DFT results

| formula | space group | theory | remark | result |
|---|---|---|---|---|
| SnCs₂Te₂Se | C2/m, monoclinic | r2SCAN+rVV10 | - | calculated minimum direct band gap with spin-orbit coupling 1.63 eV |
| MoZnMg₂N₄ | I4̄2m, tetragonal | r2SCAN meta-GGA | - | formation energy per atom -0.75 eV/atom |
| C₁₆H₁₀ClN₃O₂Zn | P2₁/m, monoclinic | r2SCAN+rVV10 | - | formation energy per atom -0.18 eV/atom |
| Sn₂PbBr₆ | R3̄m, rhombohedral | r2SCAN+rVV10 | - | average Bader volume of Pb 25.0 Å³; average Bader volume of Sn 23.9 Å³; average Bader volume of Br 38.8 Å³ |
| RuLaSbO | P4/nmm, tetragonal | r2SCAN meta-GGA | - | dNN(La–O) 2.41 Å; dNN(Ru–Sb) 2.57 Å |
| scheelite-type NbDyO₄ | - | r2SCAN meta-GGA | elastically unstable | elastic stiffness C11 272 GPa; elastic stiffness C12 132 GPa; elastic stiffness C13 75.3 GPa; elastic stiffness C33 227 GPa; elastic stiffness C44 40.7 GPa; elastic stiffness C66 5.7 GPa |
| Fe₂Ca₂C₃ | C2/m, monoclinic | r2SCAN meta-GGA | - | real part of the dielectric constant at a wavelength of 633 nm 3.9; imaginary part of the dielectric constant at a wavelength of 633 nm 20 |
| MgSbO₂Cl | P2₁/m, monoclinic | r2SCAN+rVV10 | - | me* 0.86 m_0 |
| Al₅InCa₃Ba₂ | P6̄m2, hexagonal | r2SCAN meta-GGA | - | shear modulus 23.1 GPa; Young's modulus (Y) 57.3 GPa; transverse contraction ratio 0.24; D_calc 3.44 g/cm³; incompressibility K 36.5 GPa; universal elastic anisotropy index 0.07 |
| SbOF3 | Imma | r2SCAN+rVV10 | - | calculated minimum direct band gap with spin-orbit coupling 2.76 eV |
| UIClF | R3m | r2SCAN+rVV10 | - | 3p orbital population per Cl atom (occupied states) 5.4; DOS-weighted average of E − E_VBM over occupied Cl 3p states -4.83 eV; 2p orbital population per F atom (occupied states) 5.4; DOS-weighted average of E − E_VBM over occupied F 2p states -7.43 eV |
| IrAg₂Sr₂O₆ | C2/m, monoclinic | r2SCAN meta-GGA | - | D_calc 5.70 g/cm³ |
| Ga₃MnSr | I4̄m2, tetragonal | r2SCAN meta-GGA | - | formation energy per atom -0.43 eV/atom |
| C₁₁H₈BrN₃O₃ | P2₁, monoclinic | r2SCAN+rVV10 | - | ⟨q_Bader⟩(C) 0.26 e; ⟨q_Bader⟩(H) 0.20 e; ⟨q_Bader⟩(O) -0.73 e; ⟨q_Bader⟩(N) -0.75 e; ⟨q_Bader⟩(Br) -0.05 e |
| CaCm2S4 | I-42d | r2SCAN meta-GGA | - | EFG tensor eigenvalue Vzz for Ca 2.09 ×10²¹ V/m²; asymmetry parameter η of the Ca EFG tensor 0.00; magnitude of CQ(Ca) 2.06 MHz; highest pure quadrupole resonance frequency of calcium 0.442 MHz; EFG tensor eigenvalue Vzz for S -1.62 ×10²¹ V/m²; asymmetry parameter η of the S EFG tensor 0.90 |
| C12H9ClN4O3 | Cc | r2SCAN+rVV10 | - | 2p orbital population per C atom (occupied states) 2.7; DOS-weighted average of E − E_VBM over occupied C 2p states -5.37 eV; 1s orbital population per H atom (occupied states) 0.6; DOS-weighted average of E − E_VBM over occupied H 1s states -6.58 eV; 2p orbital population per O atom (occupied states) 4.5; DOS-weighted average of E − E_VBM over occupied O 2p states -3.65 eV |
| Sc₂BC₂ | I4/mmm, tetragonal | r2SCAN meta-GGA | - | spectral width of the indefinite-permittivity range 0.00 eV; mean imaginary part of the interband dielectric function from 800 to 2500 nm 9.3 |
| Rb4Ce3ScS8 | R-3m | r2SCAN+rVV10 | - | dNN(Sc–S) 2.68 Å; dNN(Ce–S) 2.84 Å; dNN(Rb–S) 3.29 Å |
| Sr₃SiP₄ | Pnma, orthorhombic | r2SCAN meta-GGA | - | dNN(Si–P) 2.18 Å; P–P nearest-neighbor distance 2.31 Å; dNN(Sr–P) 2.93 Å |
| SmKGeSe₄ | P2₁, monoclinic | r2SCAN+rVV10 | - | elastic stiffness C46 0.6 GPa |
| WOF₃ | P2₁2₁2₁, orthorhombic | r2SCAN+U | - | elastic stiffness C11 40.2 GPa; elastic stiffness C12 28.0 GPa; elastic stiffness C13 18.5 GPa; elastic stiffness C22 92.4 GPa; elastic stiffness C23 32.2 GPa; elastic stiffness C33 74.9 GPa |
| GeSi | P-3m1 | r2SCAN shifted to the HSE06 gap | - | calculated offset of the absorption onset above the band gap 0.51 eV; direct-transition absorption onset at α = 10 × 10⁴ cm⁻¹ 2.68 eV; α at 589 nm (direct transitions only) 2.4 per μm; limiting efficiency of a 0.5-micrometre-thick solar cell based on the direct absorption spectrum 16.8 % |
| CeCa₂Tl₃Se₆ | C2/m, monoclinic | r2SCAN+rVV10 | - | ρλ along the worst axis 54.4 ×10⁻¹⁶ Ω m² |
| In₆Mg₅ | P1̄, triclinic | r2SCAN meta-GGA | - | absorptive part of the interband relative permittivity at 3 eV 9.6; absorptive part of the interband relative permittivity at 5 eV 1.6 |